DFT results

HfTiO4 [I41/a] was studied in GGA-PBEsol (remark: doubtful: the cell and its end members may not have kept one structure), where its energy of mixing from HfO2 and TiO2 in the P42/nmc structure equals -57.57 meV/atom. Hf₃TiO₈ [I4̄2m] was studied in rev-vdW-DF2+U (remark: doubtful: it includes the strain energy of another functional's geometry), where its energy of mixing from HfO2 and TiO2 in the P42/nmc structure equals -21.69 meV/atom. Within SCAN, HfTi₃O₈ [I4̄2m] (remark: doubtful: it includes the strain energy of another functional's geometry) is found to have an energy of mixing from HfO2 and TiO2 in the P42/nmc structure of -10.24 meV/atom.